With hybrid DFT (HSE06), we obtain for Hg5MgTe6 [No. 156] a computed smallest direct gap of 0.252 eV.
With optB86b-vdW, we obtain for GaSe2 [P1] (+2.4% uniaxial strain along [100], other dimensions held) a computed band gap of 0.55 eV.
Calculations on AgCuNi8La4Sb6 [No. 121] with BEEF-vdW yield a density of states within about 0.4 eV of the Fermi level of 0.575 states/eV per atom.
Calculations on WTa3CN2 [No. 44] with DFT (PBEsol) yield a density of states within about 0.2 eV of the Fermi level of 0.315 states/eV per atom.